Simulation summary

| crystal | space group | system | method | cell length a [Å] | unit cell dimension b [Å] | c [Å] | density [g/cm^3] | mean NN distance [Å] | min. O–1NN distance [Å] |
|---|---|---|---|---|---|---|---|---|---|
| orthorhombic W2MoO9 | Cmmm | biaxial ε∥ = +2.4%, (001) plane | PBE | 7.639 | 13.20 | 3.819 | 5.241 | 1.931 | 1.909 |